Al<sub>2</sub>GaMgSr (space group #44) by PBEsol (remark: without LO-TO splitting) => ω<sub>max</sub>(Γ) 318 cm-1
Al<sub>2</sub>MgSe<sub>4</sub> (space group #66) by r2SCAN (remark: without LO-TO splitting) => ω<sub>max</sub>(Γ) 436 cm-1
Na<sub>2</sub>CsP (space group #160) by PBEsol (remark: without LO-TO splitting) => ω<sub>max</sub>(Γ) 227 cm-1
A15 Mo<sub>3</sub>Si, lattice parameters set to Ti<sub>3</sub>Si values by SevenNet-0 (machine-learned potential) (remark: without LO-TO splitting) => ω<sub>max</sub>(Γ) 289 cm-1
ordered In<sub>0.75</sub>Ga<sub>0.25</sub>As (space group #115) by LDA (remark: without LO-TO splitting) => ω<sub>max</sub>(Γ) 250 cm-1
GaAlNP (space group #1) by PBEsol (remark: without LO-TO splitting) => ω<sub>max</sub>(Γ) 660 cm-1
W<sub>5</sub>Ta (space group #65) by LDA (remark: without LO-TO splitting) => ω<sub>max</sub>(Γ) 221 cm-1
NiAgIn4 (space group P4/mmm) by r2SCAN (remark: without LO-TO splitting) => ω<sub>max</sub>(Γ) 187 cm-1
ZrScBa<sub>2</sub>O<sub>6</sub> (space group #225) by PET-OMAD-S (machine-learned potential) (remark: without LO-TO splitting) => ω<sub>max</sub>(Γ) 729 cm-1
K<sub>2</sub>TeCl<sub>4</sub> (space group #139) by r2SCAN (remark: without LO-TO splitting) => ω<sub>max</sub>(Γ) 259 cm-1
AlGa<sub>2</sub>InSb<sub>2</sub>As<sub>2</sub> (space group #8), under uniaxial strain of -3% in the [001] direction by HSE06 (remark: without LO-TO splitting) => ω<sub>max</sub>(Γ) 353 cm-1
AlB<sub>2</sub>N<sub>3</sub> (space group #119), ε<sub>biax</sub> = +0.5% in the (001) plane by PBEsol (remark: without LO-TO splitting) => ω<sub>max</sub>(Γ) 1097 cm-1
Al<sub>7</sub>Co (space group #225) by HSE06 (remark: doubtful: a missing or small moment may come from starting with too little spin, or none; without LO-TO splitting) => ω<sub>max</sub>(Γ) 405 cm-1
beta-Sn by GFN1-xTB (tight binding) (remark: without LO-TO splitting) => ω<sub>max</sub>(Γ) 207 cm-1; vs lab value: highest zone-centre phonon = 126.6 cm⁻¹ (β-Sn, Γ5 mode, zero-pressure value of fit to pressure data, Raman spectroscopy)
TaVGa (space group Imma), +0.5% biaxial strain in the (100) plane by HSE06 (remark: without LO-TO splitting) => ω<sub>max</sub>(Γ) 398 cm-1
WPdNi2Ge2 (space group P4mm) by HSE06 (remark: without LO-TO splitting) => ω<sub>max</sub>(Γ) 294 cm-1